Calculated properties

Formula & Case & Functional & Remark & Result \\
\hline
SbBr3 adsorbed on α-cristobalite SiO2(101) with 4.9 single silanols per nm² & coverage 0.61 per nm², intact & RPBE-D3//r2SCAN+rVV10 & the same calculation in r2SCAN+rVV10 missed its lab check & adsorption energy E$_{ads}$ (negative = exothermic) -0.57 eV \\
H2 adsorbed on Si-terminated IrSi(011) (axes b < a < c) & - & RPBE//rev-vdW-DF2 & the same calculation in rev-vdW-DF2 missed its lab check & E$_{ads}$ (negative if bound) 0.02 eV \\